Simulation summary

According to PET-OMat-S+D3(BJ) (machine-learned potential), tetragonal CdHgZn<sub>2</sub>Te<sub>4</sub> (#111) has a formation energy per atom of -0.29 eV per atom.
At the rev-vdW-DF2 level, monoclinic Fe<sub>2</sub>Sb<sub>2</sub>O<sub>7</sub> (#12) (remark: not the ground state; doubtful: it includes the strain energy of another functional's geometry) shows a formation energy per atom of -1.21 eV per atom.
At the PET-OMat-S (machine-learned potential) level, cubic ZrZn<sub>2</sub>Ga (#225) shows a formation energy per atom of -0.05 eV per atom.
At the rSCAN level, cubic Cs<sub>2</sub>PtF<sub>6</sub> (#225) (remark: doubtful: it includes the strain energy of another functional's geometry) shows a formation energy per atom of -2.39 eV per atom.